Calculated properties

Within r2SCAN, Sc2NiAl (Pmm2) is found to have a mean atoms-in-molecules (AIM) charge on Sc of 1.40 e, a mean atoms-in-molecules (AIM) charge on Ni of -1.66 e and a mean atoms-in-molecules (AIM) charge on Al of -1.14 e.
Within r2SCAN, Ba2CaB6O12 (R-3) is found to have a distance between the nearest boron and oxygen atoms of 1.32 Å, a distance between the nearest calcium and oxygen atoms of 2.35 Å and a distance between the nearest barium and oxygen atoms of 2.79 Å.
tetragonal Ca2Pd4AlSn3 (P-4m2, no. 115) was studied in r2SCAN, where its interband imaginary permittivity ε″ at 0.5 eV equals 94, its interband imaginary permittivity ε″ at 0.75 eV equals 43, its interband imaginary permittivity ε″ at 1 eV equals 25, its interband imaginary permittivity ε″ at 1.25 eV equals 20, its interband imaginary permittivity ε″ at 1.5 eV equals 15 and its interband imaginary permittivity ε″ at 2 eV equals 11.
monoclinic Y6Si2Te3Se (C2/m, no. 12) was studied in r2SCAN+rVV10, where its occupation n_4d per Y atom equals 2.1, its Y 4d-band center vs. EF (occupied states) equals -3.08 eV, its occupation n_3p per Si atom equals 3.3, its Si 3p-band center vs. EF (occupied states) equals -1.91 eV, its occupation n_5s per Te atom equals 1.6 and its Te 5s-band center vs. EF (occupied states) equals -12.35 eV.
rhombohedral Pd2Cu2Al3 (R-3m, no. 166) was studied in r2SCAN, where its zz component of the Pd electric-field-gradient tensor in its principal axis system equals -2.30 ×10²¹ V/m², its electric field gradient asymmetry η at the palladium nucleus equals 0.00, its magnitude of e²qQ/h at the Pd site equals 36.7 MHz, its position of the highest-frequency peak in the palladium NQR spectrum equals 11.0 MHz, its zz component of the Cu electric-field-gradient tensor in its principal axis system equals -1.38 ×10²¹ V/m² and its electric field gradient asymmetry η at the copper nucleus equals 0.00.
Within r2SCAN, tetragonal ordered Hf0.5Zr2.5In2 (P4/mmm, no. 123) is found to have an electronic DOS at the Fermi energy of 0.70 per eV per atom.
KFeCr2O7(O2) (P21/m) was studied in HSE06, where its calculated direct band gap equals 1.45 eV.
Within r2SCAN+rVV10, monoclinic C7H11NO3S (Cc, no. 9) is found to have a hull distance of 265 meV per atom, a cohesive energy of the solid of 4.44 eV atom⁻¹ and a density ρ of 1.67 g/cm3.
orthorhombic Y4Ti2Nb2O15 (Imm2, no. 44) was studied in HSE06, where its calculated band-gap energy equals 4.2 eV.
cubic Er2MgSe4 (Fd-3m, no. 227) was studied in r2SCAN+rVV10, where its mean Bader atomic volume of erbium equals 15.4 Å3, its mean Bader atomic volume of magnesium equals 7.1 Å3 and its mean Bader atomic volume of selenium equals 37.9 Å3.
orthorhombic Cs2AgI (Cmcm, no. 63) was studied in r2SCAN+rVV10, where its occupation n_5p per Cs atom equals 6.0, its Cs 5p-band center vs. EF (occupied states) equals -10.43 eV, its occupation n_4d per Ag atom equals 10, its Ag 4d-band center vs. EF (occupied states) equals -4.36 eV, its occupation n_5p per I atom equals 5.7 and its I 5p-band center vs. EF (occupied states) equals -3.96 eV.
orthorhombic La2FeCo2 (Immm, no. 71) was studied in r2SCAN, where its zz component of the La electric-field-gradient tensor in its principal axis system equals 7.52 ×10²¹ V/m², its electric field gradient asymmetry η at the lanthanum nucleus equals 0.94, its magnitude of e²qQ/h at the La site equals 37.5 MHz, its position of the highest-frequency peak in the lanthanum NQR spectrum equals 7.26 MHz, its zz component of the Fe electric-field-gradient tensor in its principal axis system equals 4.53 ×10²¹ V/m² and its electric field gradient asymmetry η at the iron nucleus equals 0.36.